First-principles data

Sc₂TiN₃ in I4/mmm / phonons alone in r2SCAN, at 300 K / electronic mean free path ℓ at T = 300 K from r²SCAN, with any spin–orbit coupling correction included 8.4 nm / phonon contribution to the electrical resistivity at 300 K at the r2SCAN level, with any spin-orbit coupling (SOC) correction included 18.55 uOhm cm
Y3GeS2 in Immm / r2SCAN / photon-energy span of the hyperbolic band 0.00 eV / C* (CIE L*C*h) 1 / L* colour parameter 62 / CIELAB a* 0.00 / b* value 1 / lowest principal plasma energy 3.94 eV
V₂MoGe₂ in P4/mbm / r2SCAN / average volume per atom 14.4 A^3/atom
NaBi₃S₅ in C2/m / r2SCAN+rVV10 / shear modulus μ 25 GPa / Young modulus 61 GPa
AlGeS in R-3m / HSE06 with spin-orbit coupling where it matters, over all directions / effective mass of electrons 0.55 m₀
RuGa₂Al in P4₂/mnm / HSE06 / theoretical smallest direct gap 1.11 eV
EuTa2WS6 in Amm2 / r2SCAN (remark: the magnetic order is undecided) / maximum magnetic moment on an individual atom 6.82 μB / saturation magnetisation μ_0M_s 0.39 T / E(lowest non-FM order) − E(FM) 1 meV per magnetic atom
zinc-blende BeS in F-43m, temperature: 300, grain: 20 / HSE06 / κL along the highest-κL direction (BTE, HSE06, 300 K) 168.75 W m-1 K-1 / direction-averaged LTC in the isotopically pure limit at 300 K (phonon BTE at the HSE06 level) 183.65 W m-1 K-1 / Γ_4ph/Γ_total of heat-carrying modes (300 K, BTE, HSE06) 5.4 % / cutoff MFP giving half of the total lattice thermal conductivity at 300 K by the BTE with the HSE06 hybrid functional 215.1 nm / BTE-calculated a-axis lattice thermal conductivity κL at T = 300 K at the HSE06 level 168.75 W m-1 K-1 / κL along b at 300 K (BTE, HSE06) 168.75 W m-1 K-1